Computed values

At the PBEsol level, a Li-on-Ga substitution (Li_{Ga}) in Al3Ga2 [C2/m] (1 in 12) (remark: doubtful) shows an electronic DOS in a window of about ±0.4 eV centered on the Fermi energy of 0.367 states/eV per atom.
At the LDA level, Al8BaCa [Cmmm] shows an electronic DOS in a window of about ±0.4 eV centered on the Fermi energy of 0.303 states/eV per atom.
At the PBEsol level, CNb2Sn MAX phase [P63/mmc] shows an electronic DOS in a window of about ±0.4 eV centered on the Fermi energy of 0.485 states/eV per atom.
According to revPBE, HfN3NbZr [Fmm2] has an electronic DOS in a window of about ±0.4 eV centered on the Fermi energy of 0.390 states/eV per atom.
At the PBEsol level, a neutral Hf antisite on the Nb site (Hf_{Nb}) (site 1 of 2) in Hf2Nb2S10Zr [P1] (30-atom cell) shows an electronic DOS in a window of about ±0.4 eV centered on the Fermi energy of 0.250 states/eV per atom.
According to revPBE, Al4NiO8Pd [F-43m] has an electronic DOS in a window of about ±0.4 eV centered on the Fermi energy of 0.412 states/eV per atom, a spin polarisation in the vicinity of the Fermi level of -16.74 % and a max. atomic spin moment ms of 1.529 μB.
At the PBE level, B substituting for N in Ti2CN [R-3m] (1 in 7) shows an electronic DOS in a window of about ±0.4 eV centered on the Fermi energy of 0.283 states/eV per atom.
At the PBEsol level, Ag2CaHfSn4 [P4/mmm] shows an electronic DOS in a window of about ±0.4 eV centered on the Fermi energy of 0.438 states/eV per atom.